DFT results

With DFT (PBE), we obtain for RhCu intermetallic (P3m1) a basal-plane resistivity scaling figure of merit (ρ0λ) of 6.625 10⁻¹⁶ Ω m² and a ρλ figure of merit for c-axis transport of 8.699 10⁻¹⁶ Ω m². Calculations on δ′-NbN (P6_3/mmc) with DFT (PBEsol) yield a basal-plane resistivity scaling figure of merit (ρ0λ) of 23.92 10⁻¹⁶ Ω m² and a ρλ figure of merit for c-axis transport of 16.08 10⁻¹⁶ Ω m². With DFT (r2SCAN), we obtain for hcp Li (P63/mmc) (+3% uniaxial strain along [0001], other dimensions held) a basal-plane resistivity scaling figure of merit (ρ0λ) of 9.620 10⁻¹⁶ Ω m² and a ρλ figure of merit for c-axis transport of 10.90 10⁻¹⁶ Ω m². Calculations on Hf2TaC2N (P3m1) with DFT (PBEsol) yield a basal-plane resistivity scaling figure of merit (ρ0λ) of 10.60 10⁻¹⁶ Ω m², a ρλ figure of merit for c-axis transport of 14.25 10⁻¹⁶ Ω m², a Poisson's ratio (Hill) of 0.222, a polycrystalline longitudinal elastic wave velocity vl of 6.263 km s⁻¹, an aggregate shear-wave velocity VS of 3.742 km s⁻¹ and a Debye temperature ΘD from the average sound velocity of 545.2 K. Calculations on nickeline (NiAs) (at 15 gigapascals) with DFT (PBEsol) yield a basal-plane resistivity scaling figure of merit (ρ0λ) of 8.224 10⁻¹⁶ Ω m² and a ρλ figure of merit for c-axis transport of 7.597 10⁻¹⁶ Ω m². Calculations on Ti2Li intermetallic (I4/mmm) with DFT (PBEsol) yield a basal-plane resistivity scaling figure of merit (ρ0λ) of 14.75 10⁻¹⁶ Ω m² and a ρλ figure of merit for c-axis transport of 13.99 10⁻¹⁶ Ω m². With WC, we obtain for gamma-TiAl a basal-plane resistivity scaling figure of merit (ρ0λ) of 8.046 10⁻¹⁶ Ω m² and a ρλ figure of merit for c-axis transport of 10.19 10⁻¹⁶ Ω m². With DFT (PBEsol), we obtain for TiCd intermetallic (P4/nmm) ((001)-plane biaxial strain: +1%) a basal-plane resistivity scaling figure of merit (ρ0λ) of 13.55 10⁻¹⁶ Ω m², a ρλ figure of merit for c-axis transport of 19.36 10⁻¹⁶ Ω m² and a ⟨σ∥⟩ (tension positive) of 1.516 GPa. With DFT (PBEsol), we obtain for Pt (Fm-3m) (+3% biaxial strain in the (001) plane) a basal-plane resistivity scaling figure of merit (ρ0λ) of 3.637 10⁻¹⁶ Ω m², a ρλ figure of merit for c-axis transport of 3.499 10⁻¹⁶ Ω m², an elastic strain energy of 15.67 meV/atom and a ⟨σ∥⟩ (tension positive) of 5.137 GPa. Calculations on the vanadium niobium nitride VNbN2 (P-6m2) with DFT (r2SCAN) yield a basal-plane resistivity scaling figure of merit (ρ0λ) of 23.63 10⁻¹⁶ Ω m² and a ρλ figure of merit for c-axis transport of 19.17 10⁻¹⁶ Ω m². Calculations on Y2C (R-3m) (+4.5% biaxial strain in the (0001) plane) with DFT (PBEsol) yield a basal-plane resistivity scaling figure of merit (ρ0λ) of 15.46 10⁻¹⁶ Ω m², a ρλ figure of merit for c-axis transport of 39.78 10⁻¹⁶ Ω m², an elastic strain energy of 49.91 meV/atom and a ⟨σ∥⟩ (tension positive) of 7.311 GPa. With DFT (r2SCAN), we obtain for α-Ti (P6_3/mmc) (at 6 gigapascals) a basal-plane resistivity scaling figure of merit (ρ0λ) of 12.69 10⁻¹⁶ Ω m² and a ρλ figure of merit for c-axis transport of 10.03 10⁻¹⁶ Ω m². With DFT (r2SCAN), we obtain for B2 MgAg ((001)-plane biaxial strain: +4.5%) a basal-plane resistivity scaling figure of merit (ρ0λ) of 9.389 10⁻¹⁶ Ω m², a ρλ figure of merit for c-axis transport of 9.379 10⁻¹⁶ Ω m² and an elastic strain energy of 18.73 meV/atom. With DFT (PBE), we obtain for hexagonal close-packed Os (at 1.5 gigapascals) a basal-plane resistivity scaling figure of merit (ρ0λ) of 6.465 10⁻¹⁶ Ω m² and a ρλ figure of merit for c-axis transport of 4.372 10⁻¹⁶ Ω m². With DFT (PBEsol), we obtain for HfTi2CN2 (P3m1) a basal-plane resistivity scaling figure of merit (ρ0λ) of 8.578 10⁻¹⁶ Ω m², a ρλ figure of merit for c-axis transport of 10.52 10⁻¹⁶ Ω m², a Poisson's ratio (Hill) of 0.218, a polycrystalline longitudinal elastic wave velocity vl of 7.915 km s⁻¹, an aggregate shear-wave velocity VS of 4.752 km s⁻¹ and a Debye temperature ΘD from the average sound velocity of 720.1 K. Calculations on fluorite-type TiH2 ((001)-plane biaxial strain: -1.5%) with DFT (PBEsol) yield a basal-plane resistivity scaling figure of merit (ρ0λ) of 12.69 10⁻¹⁶ Ω m², a ρλ figure of merit for c-axis transport of 13.93 10⁻¹⁶ Ω m², an elastic strain energy of -1.141 meV/atom and a ⟨σ∥⟩ (tension positive) of 0.675 GPa.